Formula  Space group  Theory  Result
Ca3MnFe2O8  P21  r²SCAN+U  calculated band gap 2.07 eV
monoclinic Sc4SeS5  C2/m, No. 12  DFT-r2SCAN  electron density of states mass 1.3 m_e; effective density of conduction states at 300 K 3.8e+19 per cm³; distance to the next conduction band 1.48 eV; hole mass 0.94 m_e; hole density of states mass 1.6 m_e; effective density of valence states at 300 K 5e+19 per cm³
hexagonal AcAgO2  P63/mmc, No. 194  DFT-r2SCAN  energy above hull 47 meV/atom; cohesive energy 5.34 eV/atom; density 7.18 g/cm³; formation energy with spin-orbit coupling -2.317 eV/atom
tetragonal CsRhGe  P4/nmm, No. 129  r²SCAN+rVV10  volume 35.2 Å³ per atom